Simulation summary

With r²SCAN, we obtain for CoRhLaCa (space group #38) (remark: doubtful: it relaxed to a cell whose proportions differ from the given one's by over 8%) a calculated band gap of 0.00 eV.